DFT results

Compound	Case	Functional	Remark	Final-state Bader charge of Ta, including the core-hole charge [e]
uncovered (110) face of tantalum	surface Ta atom (bonded to 10 Ta, and to 2 C and 2 O of the adsorbate; level with the adsorbate-free surface's top heavy atom) beside the adsorbed product of the step Ru(dmbd)(CO)3 → Ru(dmbd)(CO)2* + CO* (dmbd = 2,3-dimethylbutadiene), coverage 0.81 × 10¹⁴ cm⁻²	r2SCAN on r2SCAN+rVV10 geometries	the product may have lower forms	0.03